First-principles data

With DFT (LDA), we obtain for Sn3ZrS4Se4 (P3m1) a calculated energy gap of 0.31 eV.
With DFT (LDA), we obtain for CuAg3 (P4/mmm) (remark: doubtful: it includes the strain energy of another functional's geometry) a formation energy of 0.09 eV per atom.
With PET-OMAD-S (machine-learned potential), we obtain for CuAu-ordered GaAlN2 (P-4m2) (+1.12% shear strain between [100] and [001]) (remark: without LO-TO splitting) an ω_max(Γ) of 679 1/cm.
With DFT-r2SCAN, we obtain for HfCu2Br6 (R-3) a static ε_r of 8.3.
Calculations on AuTi4AsN2 (P-6m2) with MACE-MPA-0 (machine-learned potential) yield a B_0 of 168 GPa.
Calculations on Lu4N2TeSSe (Cm) with PET-MAD-S 1.6 (machine-learned potential) yield a Debye temperature Θ_D from the average sound velocity of 267.4 K.
Calculations on Zn2PtSrSi (I4mm) with DFT-HSE06 yield a calculated energy gap of 0.00 eV.
With evGW0@r2SCAN, we obtain for In3AlN4 (R3m) a calculated energy gap of 0.75 eV.